DFT results

At the PET-OMat-S (machine-learned potential) level, B2NP (P-4m2) ((001) in-plane biaxial strain of +0.8%) shows a mean atomic volume of 8.9 Å³/atom.

According to rVV10, GaOS2Sb (P4/nmm) (remark: without LO-TO splitting) has a maximum zone-center phonon frequency (no LO-TO splitting) of 515 cm-1.

At the HSE06 level, intermetallic AuSnBi (F-43m) shows a Fermi-surface average of v_F of 7.936 10⁵ m/s, a polycrystalline shear modulus in the Voigt-Reuss-Hill approximation of 5.82 GPa, a polycrystalline Young's modulus (Hill) of 17.00 GPa, an elastic tensor component C11 of 98.42 GPa, an elastic tensor component C12 of 56.23 GPa and an elastic tensor component C44 of 1.46 GPa.

According to SCAN+rVV10, intermetallic CaLu2Au3 (P4/mmm) has a mean atomic volume of 21.4 Å³/atom.